## rhombohedral gallium(III) oxide (Ga₂O₃) (space group R3̄)
PBEsol results
minimum optical phonon frequency ω_min at the Γ point (imaginary modes negative): 133.2 cm⁻¹
relative permittivity εr (electronic contribution, averaged over directions): 4.248
long-wavelength index of refraction (isotropic average): 2.061
lab value: Ga2O3 (C2/m): refractive index = 1.93; Ga2O3 (β, C2/m): electronic permittivity = 3.57

## rhombohedral ordered In₀.₂Al₀.₈P (space group R3m), at 4.5 gigapascals
Hartree-Fock results
calculated energy band gap: 7.13 eV

## LaPtSb (space group P63/mmc)
PBEsol results
E_form: -1.16 eV per atom

## Fe2Co4NiPtB4 (space group Amm2)
r²SCAN results
E_form: -0.18 eV per atom

## MgSiO3 (space group C2/m)
PBEsol results
electron effective mass m*: 0.42 m₀

## CsRb2P (space group Fm-3m)
r²SCAN results
harmonic average of the effective mass of holes over crystal directions: 0.955 m₀

## Zr3Ta2AlC2 (space group P3m1)
LDA results
average DOS within approximately ±0.2 eV of the Fermi level: 0.661 states/eV per atom

## trigonal CsAgPtF₆ (space group P312)
r²SCAN results
remark: without LO-TO splitting
top zone-centre optical mode: 578 cm⁻¹

## CdSnSe (space group P3m1)
HSEsol results
calculated energy band gap: 0.00 eV

## Ti2Rh (space group I4/mmm)
SCAN+rVV10 results
calculated energy band gap: 0.00 eV
lab value: Ti2Rh (phase not stated): band gap = 0 eV (a metal, no gap)

## tetragonal magnesium germanium nitride (MgGeN₂) (space group I4̄2d)
PBEsol results
bulk modulus: 156 GPa

## monoclinic Au₂Ag₃ (space group C2/m)
LDA results
minimum optical phonon frequency ω_min at the Γ point (imaginary modes negative): 95.99 cm⁻¹

## orthorhombic BaRhCoAs₂ (space group F222)
r²SCAN results
mean atomic volume: 20.4 Å³/atom

## rhombohedral MgCd₂Zn₂S₅ (space group R3m)
r²SCAN results
E_form: -1.04 eV per atom

## rhombohedral Ba₂AgAs (space group R3̄m)
PBEsol results
mean atomic volume: 37.9 Å³/atom

## monoclinic Na₂NiZnO₄ (space group P2/m)
PBEsol results
E_form: -1.25 eV per atom

## Hg2Zn6S5Se3 (space group P3m1)
RS-DDH results
calculated lowest direct bandgap: 0.931 eV

## monoclinic ordered CdAs₁.₂₅P₀.₇₅ (space group P2)
GLLB-SC results
remark: doubtful
harmonic average of the effective mass of holes over crystal directions: 0.223 m₀

## rhombohedral Ta₄Nb₃ (space group R3̄m)
r²SCAN results
E_form: 0.00 eV per atom

## BaSrZnTeO6 (space group F-43m)
r²SCAN results
E_form: -2.21 eV per atom

## tetragonal Mg₂LaNbO₆ (space group I4/m)
LDA results
remark: doubtful: it includes the strain energy of another functional's geometry
E_form: -2.70 eV per atom

## cubic Cs₂LiTlCl₆ (space group Fm3̄m)
HSE06 results
length of lattice vector a: 10.49 angstrom
volumetric mass density: 3.968 g/cm³
⟨dNN⟩: 2.826 angstrom

## tetragonal MoPt₂Zn (space group P4/mmm)
PET-OMat-S (machine-learned potential) results
E_form: -0.44 eV per atom

## monoclinic Cu₄Hg₂SiGeS₈ (space group Pm)
PBEsol results
remark: without LO-TO splitting
top zone-centre optical mode: 494 cm⁻¹